V_O + 2H defect close to the orthorhombic Hf0.5Zr0.5O2(100)/amorphous SiO2 interface, 5.7 Å into the a-SiO2 from interface 1
functional: HISS
remark: one site in one model; one charge is only metastable; the passivant doesn't stay bonded at the defect; includes a wider rearrangement of the stack; the same calculation in HSE06 missed its lab check
ε(+3/+2) − E_VBM (orthorhombic Hf0.5Zr0.5O2): -0.09 eV

V_O + 2F defect close to the orthorhombic Hf0.5Zr0.5O2(100)/amorphous Al2O3 interface, 0.0 Å into the a-Al2O3 from interface 1
functional: r2SCAN
remark: one site in one model; the glass itself may hold the carrier; includes a wider rearrangement of the stack; involves a charge at which the stack's own anions bond to each other; the same calculation in HSE06 missed its lab check
ε(+2/0) − E_VBM (orthorhombic Hf0.5Zr0.5O2): 0.70 eV